Calculated properties

We ran r²SCAN on Ag3Sb (space group Pmmn) and found that its shear modulus is 19 GPa and its Young's modulus is 53 GPa. When AgLi2I3 (space group P-3m1) is calculated with DD-RSH-CAM with spin-orbit coupling, the computed excess of the least direct gap over the band gap by DD-RSH-CAM is 0.39 eV.